Calculated properties

Compound, Symmetry, Case, Method, Remark, "Change in relaxed ideal work of fracture per Ni atom (energy at the new surface minus that in the bulk, negative if embrittling) [eV]", Relative change in relaxed cleavage energy compared with the pristine crystal [%], Griffith work of fracture after relaxation (both fracture surfaces together) [J m-2]
silicon (Si), "Fd3̄m, cubic", "(111) cleavage through a layer of interstitial Ni, Ni coverage 1.95 atoms nm⁻² or 1 per 4 primitive 1×1 cells, no net cell charge, cleavage through a 2.36 Å interlayer gap", r²SCAN+rVV10 on r²SCAN geometries, "not checked against measurements; may depend on the slab's thickness; less certain, as the guest may lift the face's reconstruction", -1.15, -10.9, 2.94